[optPBE-vdW] Cd5HgS3Te3 [Cm] (remark: doubtful: it includes the strain energy of another functional's geometry): E_form = -0.46 eV atom⁻¹
[rMS-RPBEl] Au7Pd2 [P-31m]: E_form = -0.06 eV atom⁻¹